Computed values

| Compound | Symmetry | System | Theory | Longitudinal elastic stiffness given to AMSET [GPa] |
|---|---|---|---|---|
| Ba2GeP2 | P21/c | - | strained cells' stresses (r2SCAN+rVV10) | 76 |
| monoclinic ordered CdGeAs₀.₅P₁.₅ | C2 | - | strained cells' stresses (r2SCAN) | 120 |
| K2ZnSnTe4 | I-42m | - | strained cells' stresses (r2SCAN+rVV10) | 41 |
| monoclinic ordered AgInTe₁.₅S₀.₅ | C2 | temperature: 600, bands: hse06, carriers: electrons, doping: 19 | strained cells' stresses (r2SCAN+rVV10) | 63 |
| hexagonal SrCuAs (strontium copper arsenide) | P6₃/mmc | - | strained cells' stresses (r2SCAN) | 126 |
| tellurobismuthite (Bi₂Te₃) | - | temperature: 300, bands: hse06, carriers: holes, doping: 19 | strained cells' stresses (r2SCAN+D4) | 49 |
| monoclinic SnSi₂Te₆ | C2/c | temperature: 600, bands: hse06, carriers: holes, doping: 19 | strained cells' stresses (r2SCAN+rVV10) | 36 |
| monoclinic La₂Mo₃O₁₂ (lanthanum molybdenum oxide) | C2/c | - | strained cells' stresses (r2SCAN+U) | 98 |
| trigonal YCuTe₂ (yttrium copper telluride) | P3m1 | temperature: 600, carriers: electrons, doping: 19 | strained cells' stresses (r2SCAN+rVV10) | 93 |
| cubic CdS | F-43m | - | strained cells' stresses (r2SCAN+rVV10) | 84 |
| rhombohedral TlYTe₂ (thallium yttrium telluride) | R-3m | temperature: 900, carriers: electrons, doping: 19 | strained cells' stresses (r2SCAN+rVV10) | 65 |
| ZnIn2GeN4 | I-42m | - | strained cells' stresses (r2SCAN) | 254 |
| rhombohedral Ba₂SbBr | R-3m | - | strained cells' stresses (r2SCAN+rVV10) | 43 |
| tetragonal SrAgTeF | P4/nmm | - | strained cells' stresses (r2SCAN+rVV10) | 88 |
| orthorhombic Cu₂CdSiSe₂S₂ | Pmn2₁ | temperature: 600, bands: hse06, carriers: holes, doping: 19 | strained cells' stresses (r2SCAN) | 110 |
| Rb2Te3 | Pnma | temperature: 600, bands: hse06, carriers: electrons, doping: 19 | strained cells' stresses (r2SCAN) | 23 |
| CuPt-ordered Ga₀.₅Al₀.₅As | R3m | - | strained cells' stresses (r2SCAN) | 136 |
| tetragonal Ag₂BeSiTe₄ | I-4 | - | strained cells' stresses (r2SCAN) | 77 |
| tetragonal Ag₂MgGeTe₄ | I-42m | - | strained cells' stresses (r2SCAN) | 61 |
| chalcopyrite MgSnSb₂ | - | - | strained cells' stresses (r2SCAN+rVV10) | 66 |
| tetragonal Ga₄GeSb₂Te | I-42m | temperature: 600, bands: hse06, carriers: holes, doping: 19 | strained cells' stresses (r2SCAN+rVV10) | 99 |
| NaAgGa2O4 | I-4 | - | strained cells' stresses (r2SCAN) | 136 |
| ilmenite-type ZnTiO₃ | R-3 | - | strained cells' stresses (r2SCAN) | 278 |